First-principles data

## VCoSi in Pnma, (001) slab, 6.8 Å film
optPBE-vdW results
remark: doubtful: it includes the strain energy of another functional's geometry
surface energy: 2.92 J/m²

## Zr3Co2PtAl3 in P-62m, (10-10) slab, 6.0 Å film
DFT (PBEsol) results
surface energy: 2.33 J/m²